Task: estimate the r2SCAN meta-GGA result for U3O8(OH)2 (space group P-1).
Answer: electron m* at 7° relative to [1−11] 11 m_e and electron m* at 12° relative to [1−1−1] 34 m_e

Task: estimate the HSE06 hybrid DFT result for Cs3ZrOF5 (space group I4mm).
Answer: calculated band gap 6.01 eV

Task: estimate the r2SCAN+rVV10 result for Au2SiTe3 (space group Imm2).
Answer: zz component of the Si electric-field-gradient tensor in its principal axis system 2.27 ×10²¹ V/m² and asymmetry parameter of the electric field gradient at Si 0.63

Task: estimate the r2SCAN meta-GGA result for BaLaMg2 (space group P4/mmm).
Answer: C11 31.0 GPa, C12 19.6 GPa, C13 18.3 GPa, C44 22.3 GPa and C66 27.2 GPa

Task: estimate the r2SCAN meta-GGA result for MgAgZn2 (space group P4mm).
Answer: number of electrons in occupied 4d states per Ag atom 9.9, occupied Ag 4d band centre relative to EF -5.63 eV, number of electrons in occupied 3d states per Zn atom 10 and occupied Zn 3d band centre relative to EF -7.98 eV

Task: estimate the r2SCAN+U result for Yb2Be2NiSi2O10 (space group P21/c).
Answer: modulus of the nickel nuclear quadrupole coupling e²Qq/h 30.1 MHz, max. NQR freq. (Ni) 15.4 MHz, zz component of the Si electric-field-gradient tensor in its principal axis system -2.37 ×10²¹ V/m² and asymmetry parameter of the electric field gradient at Si 0.45

Q: What does r2SCAN meta-GGA give for HfMnNi6 (space group P4/mmm)?
A: The number of electrons in occupied 5d states per Hf atom is 3.3, the occupied Hf 5d band centre relative to EF is -3.24 eV, the number of electrons in occupied 3d states per Mn atom is 5.7, the occupied Mn 3d band centre relative to EF is -2.66 eV, the number of electrons in occupied 3d states per Ni atom is 8.8 and the occupied Ni 3d band centre relative to EF is -2.10 eV.

Q: What does r2SCAN meta-GGA give for Sr4RhSn (space group C2/c)?
A: The mass density is 4.38 g cm⁻³.

Q: What does r2SCAN meta-GGA give for Fe3Pd2Pt (space group Cmmm)?
A: The bulk elastic modulus is 192 GPa.

Q: What does r2SCAN meta-GGA give for CaHfIr2 (space group P4/mmm)?
A: The reflectivity (450 nm) is 36 %, the reflectivity (550 nm) is 50 %, the reflectivity (633 nm) is 59 % and the reflectivity (650 nm) is 60 %.

Task: estimate the r2SCAN shifted to the HSE06 gap result for PbCdGeO5 (space group C2/c).
Answer: RI (long-wavelength limit) 2.04, optical permittivity ε_opt 4.17, n(589 nm) 2.13, Δn(λ → ∞) 0.033, birefringence value (Δn) at λ = 589 nm 0.029 and direct-transition absorption onset at α = 1 × 10⁴ cm⁻¹ 2.66 eV

Q: What does r2SCAN meta-GGA give for Sr2Cu3O2Se2 (space group I4/mmm)?
A: The volume scaling exponent of the magnetic moment is -2.05 and the B is 73.0 GPa.

Task: estimate the r2SCAN meta-GGA result for Y5ScMg6 (space group Cmmm).
Answer: V/N 27.0 Å³ per atom

Task: estimate the r2SCAN meta-GGA result for Y4SiCSb (space group Cmcm).
Answer: CIE 1976 lightness 70, CIE 1976 a* coordinate -2, b* 2 and chroma (C*ab) 3

Q: What does r2SCAN meta-GGA give for LaRhPdAl2 (space group P4/nmm)?
A: The real part of the dielectric function at 633 nm is -4.1 and the ε″(633 nm) is 18.

Q: What does r2SCAN meta-GGA give for MoNiP (space group Pnma)?
A: The minimum nickel–phosphorus bond distance d_min is 2.22 Å and the minimum molybdenum–phosphorus bond distance d_min is 2.43 Å.

Task: estimate the r2SCAN meta-GGA result for LaAuGa3 (space group I-4m2).
Answer: unscreened intraband plasma energy 4.57 eV, minimum unscreened plasma energy over polarizations 3.83 eV, lowest plasmon energy ħω_pl 13.47 eV, total solar absorptance of an opaque surface 40 %, light transmittance τv of a 10 nm layer 16 % and width of the hyperbolic frequency range 0.00 eV

Q: What does r2SCAN meta-GGA give for Ta4NbS8 (space group P63/mmc)?
A: The bulk elastic modulus is 96 GPa.

Task: estimate the r2SCAN meta-GGA result for thulium pentaphosphide (TmP5) (space group P21/m).
Answer: electron density-of-states effective mass 0.71 m_e, 300 K effective density of conduction-band states NC 1.5e+19 cm^-3, energy difference between the first and second conduction bands 0.75 eV, valence-band hole effective mass 0.72 m_e, valence-band density-of-states effective mass 0.71 m_e and valence band effective density of states Nv at room temperature 1.5e+19 cm^-3

Task: estimate the r2SCAN meta-GGA result for BaAg10In2 (space group Fmmm).
Answer: unscreened intraband plasma energy 4.77 eV, minimum unscreened plasma energy over polarizations 4.15 eV, plasmonic FOM (−Re ε/Im ε) at 633 nm 1.7, total solar absorptance of an opaque surface 22 %, light transmittance τv of a 10 nm layer 35 % and width of the hyperbolic frequency range 0.00 eV

Q: What does r2SCAN+U shifted to the HSE06 gap give for Mn6TiO12 (space group P-1)?
A: The calculated absorption onset relative to the band gap is 0.17 eV, the direct-transition absorption onset at α = 10 × 10⁴ cm⁻¹ is 2.58 eV, the α_direct at λ = 589 nm is 2.6 per μm and the ideal PCE at 0.5 μm absorber thickness (direct transitions only) is 19.8 %.

Q: What does r2SCAN meta-GGA give for LaY2Cu6 (space group P6/mmm)?
A: The ρλ along the worst axis is 13.1 ×10⁻¹⁶ Ω m².

Task: estimate the HSE06 hybrid DFT result for Ca2Mg2PuN4 (space group C2/m).
Answer: calculated band gap 1.46 eV

Q: What does r2SCAN+rVV10 shifted to the HSE06 gap give for CdTe (space group P63/m)?
A: The calculated absorption onset relative to the band gap is 0.10 eV, the direct-transition absorption onset at α = 10 × 10⁴ cm⁻¹ is 2.69 eV, the α_direct at λ = 589 nm is 4.3 per μm and the ideal PCE at 0.5 μm absorber thickness (direct transitions only) is 25.2 %.

Q: What does r2SCAN+rVV10 give for La2YScSb4 (space group P2/m)?
A: The total DOS at the Fermi energy calculated with SOC is 0.12 per eV per atom.

Q: What does r2SCAN meta-GGA give for Sr6ON2F3 (space group C2/m)?
A: The number of interstitial electrons per formula unit is 0.25.

Q: What does r2SCAN meta-GGA give for CaCoIrAs2 (space group I-4m2)?
A: The minimum cobalt–arsenic bond distance d_min is 2.41 Å, the minimum iridium–arsenic bond distance d_min is 2.41 Å and the minimum calcium–arsenic bond distance d_min is 3.21 Å.

Task: estimate the r2SCAN meta-GGA result for EuGdRuH6 (space group F-43m).
Answer: net magnetic moment μ 1.64 μB/atom

Task: estimate the r2SCAN meta-GGA result for Ba2Sr5Ca4 (space group C2/m).
Answer: mass density 2.51 g cm⁻³

Q: What does r2SCAN+rVV10 give for C6H14CuN4O12 (space group P-1)?
A: The C24 is -3.5 GPa, the C25 is 0.4 GPa, the C26 is -11.8 GPa, the C34 is -19.7 GPa, the C35 is -2.2 GPa and the C36 is -8.9 GPa.

Task: estimate the r2SCAN meta-GGA result for TiNb (space group P21/m).
Answer: ρλ along the worst axis 13.9 ×10⁻¹⁶ Ω m²

Q: What does r2SCAN+rVV10 give for InGaSe3 (space group Cmc21)?
A: The number of electrons in occupied 4p states per Se atom is 4.5 and the occupied Se 4p band center relative to the valence band maximum is -2.10 eV.